DFT results

Calculations on the etch step (*Si)2SnF2 → the surface without it + SnF2(g) (SnF2 leaving; once the site has reacted with 1 F2; Sn in place of the reacting Si atom) on (100) silicon with a 2×1 dimer reconstruction and every dimer atom singly F-terminated (A_cell = 1.18 nm²) with HSE06-D3(BJ)//r2SCAN+rVV10 (remark: its k-points omit Γ, so the gap may be too wide) yield a calculated gap between the highest occupied and lowest unoccupied levels of the thin slab before reaction, including surface states of 1.85 eV, a highest occupied level of the slab relative to the vacuum level before reaction of -7.28 eV, a lowest unoccupied level of the slab relative to the vacuum level before reaction of -5.43 eV, a calculated thin-slab band gap including surface states after the reaction step and removal of any gaseous product of 1.33 eV, a highest occupied energy level of the slab relative to vacuum after the reaction step and removal of any gaseous product of -7.04 eV and a slab LUMO energy vs. vacuum after reaction, with any gas-phase product removed of -5.71 eV. Calculations on the etch step Br2(g) → Br (on a further Br) + Br (on the site's neighbour Br and a further Br), with none of the surface's bonds parted (the first reaction of Br2 near the Ge-Ge back bond of (*Ge)3GeBr) on slab of Ge(111) whose top-layer atoms are each capped with one Br (A_cell = 1.25 nm²) with HSE06-D3(BJ)//r2SCAN+rVV10 (remark: its k-points omit Γ, so the gap may be too wide) yield a calculated gap between the highest occupied and lowest unoccupied levels of the thin slab before reaction, including surface states of 1.68 eV, a highest occupied level of the slab relative to the vacuum level before reaction of -6.07 eV, a lowest unoccupied level of the slab relative to the vacuum level before reaction of -4.39 eV, a calculated electronic band gap of the thin slab in the transition structure, with surface states included of 1.10 eV and a calculated bandgap of the thin slab with surface states in the adsorbed-product configuration of 1.50 eV. With r2SCAN+rVV10, we obtain for the reaction O-H* + O-Sn(iPr)(NMe2)2* → (O)2Sn(iPr)(NMe2)* + HNMe2 (later ligand exchange; following O-H* + Sn(iPr)(NMe2)3 → O-Sn(iPr)(NMe2)2* + HNMe2; the grafted Sn is bonded to one O of the surface) on amorphous SiO2 with a surface OH density of 4.1 nm⁻² (A_cell = 1.45 nm²) (remark: one patch of a glass that a learned potential made) a calculated gap between the highest occupied and lowest unoccupied levels of the unreacted thin slab (surface states included) of 3.77 eV and a calculated thin-slab band gap with surface states for the activated complex of 3.47 eV. Calculations on the reaction AsH3(g) + Cl* → AsH2* + HCl(g) (exchange with a surface group; the molecule's H atom bonds to the surface group's Cl atom, and the rest of the molecule stays on the surface) at a surface Ga atom on mixed-dimer GaP(001)-(2×4) surface, otherwise clean (H adsorbed on a neighboring P atom, simulation cell of 2.36 nm²) with HSE06-D3(BJ)//r2SCAN+rVV10 (remark: its k-points omit Γ, so the gap may be too wide) yield a calculated gap between the highest occupied and lowest unoccupied levels of the unreacted thin slab (surface states included) of 1.93 eV, a highest occupied level of the slab relative to the vacuum level before the reaction of -5.40 eV, a slab LUMO energy relative to vacuum before the reaction step of -3.47 eV, a calculated thin-slab band gap including surface states after the reaction and removal of any gaseous product of 1.92 eV, a highest occupied level of the slab relative to the vacuum level after the reaction and removal of any gaseous product of -5.20 eV and an energy of the slab's lowest unoccupied state relative to the vacuum level after reaction and removal of any gas-phase product of -3.28 eV. With HSE06-D3(BJ)//r2SCAN+rVV10, we obtain for the etch step (*N)2(*NH)SiH + HF(g) + H2O(g) → (*N)2SiHF···*NH2 + H2O(g) (HF adding across the Si-N back bond (to *NH), with H2O as the proton's relay) on β-Si3N4(0001) with 6.0 Si-H and 6.0 NH per nm² (A_cell = 1.50 nm²) a calculated gap between the highest occupied and lowest unoccupied levels of the thin slab before reaction, including surface states of 4.91 eV, a highest occupied level of the slab relative to the vacuum level before reaction of -5.74 eV, a lowest unoccupied level of the slab relative to the vacuum level before reaction of -0.83 eV, a calculated electronic band gap of the thin slab in the transition structure, with surface states included of 4.98 eV, a calculated thin-slab band gap including surface states after the reaction step and removal of any gaseous product of 4.97 eV and a highest occupied energy level of the slab relative to vacuum after the reaction step and removal of any gaseous product of -6.04 eV. Calculations on the etch step (*N)(*O)2SiF + HCl(g) → (*N)(*O)SiClF + *OH (HCl breaking the Si-O back bond) on amorphous Si2N2O terminated with 1.7 NH2, 3.4 OH and 3.4 NH groups per nm² (at the reacting Si, whose initial neighbours F, O, O and N sit at 1.59, 1.62, 1.62 and 1.70 Å, with cleavage of the 1.62 Å bond, lateral cell area 1.18 nm²) with HSE06-D3(BJ)//r2SCAN+rVV10 (remark: one patch of a glass that a learned potential made; one site of one small amorphous model; the surface is metastable, as it has a lower form) yield a calculated gap between the highest occupied and lowest unoccupied levels of the thin slab before reaction, including surface states of 5.28 eV, a highest occupied level of the slab relative to the vacuum level before reaction of -6.67 eV, a lowest unoccupied level of the slab relative to the vacuum level before reaction of -1.39 eV and a calculated electronic band gap of the thin slab in the transition structure, with surface states included of 5.32 eV. Calculations on the reaction O-H* + O-Mg(OH)* → (O)2Mg* + H2O (condensation; following O-H* + MgCp2 → O-Mg(C5H5)* + CpH and then O-Mg(C5H5)* + H2O → O-Mg(OH)* + CpH; the grafted Mg is bonded to two O and one OH of the surface) on hydroxylated m-HfO2(-111) (2.3 terminal OH nm⁻², 2.3 bridging OH nm⁻²) (A_cell = 1.31 nm²) with HSE06-D3(BJ)//r2SCAN+rVV10 yield a calculated gap between the highest occupied and lowest unoccupied levels of the unreacted thin slab (surface states included) of 5.83 eV, a highest occupied level of the slab relative to the vacuum level before the reaction of -7.28 eV, a slab LUMO energy relative to vacuum before the reaction step of -1.45 eV, a calculated thin-slab band gap with surface states for the activated complex of 5.35 eV, a calculated thin-slab band gap including surface states after the reaction and removal of any gaseous product of 4.85 eV and a highest occupied level of the slab relative to the vacuum level after the reaction and removal of any gaseous product of -6.56 eV. Calculations on the reaction O-TiCl3* + H2O → O-TiCl2(OH)* + HCl (co-reactant's ligand exchange; following O-H* + TiCl4 → O-TiCl3* + HCl; the grafted Ti is bonded to one O and two OH of the surface) on hydroxylated α-Al2O3(0001) surface with 15.3 nm⁻² of bridging OH (A_cell = 1.37 nm²) with HSE06-D3(BJ)//r2SCAN+rVV10 yield a calculated gap between the highest occupied and lowest unoccupied levels of the unreacted thin slab (surface states included) of 4.16 eV, a highest occupied level of the slab relative to the vacuum level before the reaction of -7.84 eV, a slab LUMO energy relative to vacuum before the reaction step of -3.68 eV, a calculated thin-slab band gap including surface states after the reaction and removal of any gaseous product of 4.63 eV, a highest occupied level of the slab relative to the vacuum level after the reaction and removal of any gaseous product of -7.46 eV and an energy of the slab's lowest unoccupied state relative to the vacuum level after reaction and removal of any gas-phase product of -2.82 eV.